DFT results

Formula & Space group & Theory & Result \\
\hline
HgBaCsF$_{6}$ & Imma & r2SCAN & hole mass (along c) 9.5 m_e; hole mass (along a) 15 m_e \\
Ca$_{2}$Cs$_{3}$Br$_{3}$Cl$_{4}$ & Immm & r2SCAN+rVV10 & hole mass (along b) 1.7 m_e \\
K3RuO4F & I4/mcm & r2SCAN & hole mass (in the ab plane) 40 m_e \\
KAsP$_{2}$S$_{6}$ & P2$_{1}$ & r2SCAN+rVV10 & hole mass (along a) 1.8 m_e; hole mass (along b) 2.7 m_e; hole mass (normal to the ab plane) 8.4 m_e \\